Simulation summary

BEEF-vdW run on Au2 Pd3 V1 [Cmmm, orthorhombic], cell parameters taken from TiPd3Au2 finished: calculated E_gap = 0.00 eV
DFT-HSE06 run on Ga2 Li2 Se3 Te1 [C2, monoclinic], (010) biaxial strain, ε = +1% finished: calculated E_gap = 2.92 eV